Calculated properties

PET-OMat-S (machine-learned potential) run on NbW2SnS8 (space group P-6m2), V_W^{×} defect, 36-atom simulation cell, with respect to the elemental phases (remark: doubtful: it includes the strain energy of another functional's geometry) finished: defect formation energy = 5.1 eV
optB88-vdW run on TaTe4, thin (110)-oriented layer, thickness of about 9 Å, with substitution of the outermost Te by S finished: work function = 4.4 eV
PET-OMat-S (machine-learned potential) run on ordered In0.2Al0.8P0.6As0.4 (space group R3m) finished: bulk modulus = 71 GPa
PBE+D3(BJ) run on CdGeBr6 (space group R3), sheet, 2 layers finished: electron affinity = 5.5 eV
PET-OMAD-S (machine-learned potential) run on RhCuAl4 (space group I422) finished: shear modulus (Hill average) = 16.44 GPa, Young's modulus (Hill average) = 47.07 GPa, elastic constant C11 = 136.3 GPa, elastic constant C12 = 134.2 GPa, elastic constant C13 = 77.79 GPa, elastic constant C33 = 178.9 GPa
MS2 run on OsFeSb3As (space group Pm) finished: density of states within about 0.4 eV of the Fermi level = 0.200 states/eV per atom
DFT-PBEsol run on Li3LaBi2, thin (10-10)-oriented layer, thickness ≈ 12 Å finished: electron affinity = 3.7 eV
DFT (LDA) run on PbZnSeTe (space group R3m) finished: mean electron mass = 0.27 m_e
DFT (r2SCAN) run on ordered BaMo0.5W0.5O4 (space group I-4) finished: density = 5.619 g/cm³, mean distance to the nearest neighbour = 1.945 Å, lattice constant a = 5.637 Å, lattice constant c = 12.69 Å, mean distance from Ba to its 8 nearest neighbours = 2.765 Å
PET-OMAD-S (machine-learned potential) run on Ge2Si3C3Sn2 (space group P3m1), B substituting for C (site 1 of 3), 1 in 9 finished: substitution energy = -0.2 eV
DFT-PBE run on TiTa2W3 (space group P2/m) finished: shortest distance between two atoms = 2.735 Å
DFT (r2SCAN) run on ScTaO4 (space group P-1), (010) surface, 15.3 Å thick finished: mean distance to the nearest neighbour = 1.972 Å, distance between the film's outermost nuclei = 14.32 Å, shortest distance between two atoms = 1.892 Å